* clean TiN(100), reaction [C2F3O2]* + Mo(CO)6 → [C2F3O2]Mo(CO)5* + CO at a full inhibitor layer of CF3COOH (bound by CF3COOH → C2O2F3* + ½ H2; 5.6 per nm²), less one molecule per cell,, 1.78 nm² cell, gas at 10 Pa: transition-state theory on r²SCAN+rVV10 (remark: not checked against measurements; from a constrained structure, not a true saddle; with estimated vibrations) log10 of the prefactor of the reaction from the adsorbed state in s⁻¹ (250 °C) 10.6, log10 of the rate constant of the reaction from the adsorbed state in s⁻¹ (250 °C) -34.6
* a-SiO2 slab with 4.1 surface OH per nm², reaction [C8H17O3P]H* + Ru(EtCp)2 → [C8H17O3P]Ru(EtCp)* + EtCpH (Ru(EtCp)2 = bis(ethylcyclopentadienyl)ruthenium) at a full inhibitor layer of octylphosphonic acid (bound by OctPO3H2 + OH* → PC8H18O3* + H2O; 4.1 per nm²), 1.45 nm² cell, gas at 10 Pa: transition-state theory on ωB97M-V//r²SCAN+rVV10 (remark: not checked against measurements; from a constrained structure, not a true saddle; one patch of a glass that a learned potential made; the final products' energy is unknown; the slab has a lower form; with estimated vibrations) log10 of the net rate per site in s⁻¹, ignoring competing reactions (150 °C) -64.8, log10 of the net rate per site in s⁻¹, ignoring competing reactions (250 °C) -53.1, log10 of the net rate per site in s⁻¹, ignoring competing reactions (350 °C) -45.0
* clean ruthenium (0001) surface, reaction HfCl4 → HfCl4* (between the inhibitors) at a full inhibitor layer of butyltrihydroxysilane (bound by Si(nBu)(OH)3 → SiC4H11O3* + ½ H2; 5.1 per nm²), less one molecule per cell,, 1.57 nm² cell: r²SCAN+rVV10 (remark: not checked against measurements; the reference layer relaxed to a lower form) reaction energy (from the separated reactants to the adsorbed products) -1.93 eV
* clean copper (100) surface, reaction Hf(NMe2)4 → Hf(NMe2)3* + NMe2* (Hf(NMe2)4 = tetrakis(dimethylamido)hafnium) at a full inhibitor layer of butanethiol (bound by BuSH → C4H9S* + ½ H2; 5.9 per nm²), 1.01 nm² cell: rev-vdW-DF2//r²SCAN+rVV10 (remark: not checked against measurements; a surface atom is drawn up, over an unknown barrier; from a constrained structure, not a true saddle; its electronic state is in doubt) transition-state energy (relative to the separated reactants) 3.12 eV, activation barrier (from the adsorbed state) 3.73 eV
* a-HfO2:OH (6.7 per nm²) with Ru(chd)(CO)2* from the Ru(chd)(CO)3 → Ru(chd)(CO)2* + CO step, reaction Ru(chd)(CO)2* + H2 → Ru(chd)(CO)(H2)* + CO, 1.19 nm² cell, gas at 10 Pa: transition-state theory on ωB97M-V//r²SCAN+rVV10 (remark: not checked against measurements; one patch of a glass that a learned potential made; with estimated vibrations) log10 of the rate constant of the reaction from the adsorbed state in s⁻¹ (250 °C) -1.7
* native oxide of molybdenum, modeled as amorphous MoO3 with 4.1 OH per nm², reaction O-H* + Ru(tmm)(CO)3 → O-Ru(CO)3(tmm·H)* (Ru(tmm)(CO)3 = tricarbonyl(trimethylenemethane)ruthenium) at a full inhibitor layer of ethanol (bound by EtOH + OH* → C2H5O* + H2O; 3.4 per nm²), 1.46 nm² cell, gas at 10 Pa: transition-state theory on r²SCAN+rVV10 (remark: not checked against measurements; from a constrained structure, not a true saddle; one patch of a glass that a learned potential made; the product can fall back, so it assumes a further step that takes 1 s; with estimated vibrations) log10 of the net rate per site in s⁻¹, ignoring competing reactions (150 °C) -1.2, log10 of the net rate per site in s⁻¹, ignoring competing reactions (250 °C) -2.9, log10 of the net rate per site in s⁻¹, ignoring competing reactions (350 °C) -4.6
* 0.50 ML O/W(110) in the (2×1) phase (3-fold hollow sites), reaction MoCl5 → MoCl4* + Cl* at a full inhibitor layer of (dimethylamino)trimethylsilane (bound by SiMe3(NMe2) → SiC3H9* + C2H6N*; 1.2 per nm²), 1.70 nm² cell, gas at 10 Pa: transition-state theory on optB88-vdW//r²SCAN+rVV10 (remark: not checked against measurements; its electronic state is in doubt; with estimated vibrations) log10 of the reverse rate constant in s⁻¹ (400 °C) 4.7
* a-Si3N4 surface bearing 4.3 NH2 groups and 4.3 NH groups per nm², reaction Mo(CO)6 → Mo(CO)5* + CO at a full inhibitor layer of octylphosphonic acid (bound by OctPO3H2 + NH2* → PC8H18O3* + NH3; 4.3 per nm²), 1.16 nm² cell, gas at 10 Pa: transition-state theory on optB88-vdW//r²SCAN+rVV10 (remark: not checked against measurements; from a constrained structure, not a true saddle; its edge-sharing tetrahedra may be unusually reactive; one patch of a glass that a learned potential made; other bonds change too; the slab has a lower form; with estimated vibrations) log10 of the rate constant of the reaction from the adsorbed state in s⁻¹ (250 °C) -73.3
* clean molybdenum (110) surface, reaction [C4H9S]* + Mo(CO)6 → [C4H9S]Mo(CO)5* + CO at a full inhibitor layer of butanethiol (bound by BuSH → C4H9S* + ½ H2; 5.9 per nm²), 1.54 nm² cell, gas at 10 Pa: transition-state theory on r²SCAN+rVV10 (remark: not checked against measurements; a structure isn't fully relaxed; from a constrained structure, not a true saddle; the final products' energy is unknown; with estimated vibrations) log10 of the net rate per site in s⁻¹, ignoring competing reactions (150 °C) -55.6, log10 of the net rate per site in s⁻¹, ignoring competing reactions (250 °C) -45.4, log10 of the net rate per site in s⁻¹, ignoring competing reactions (350 °C) -38.4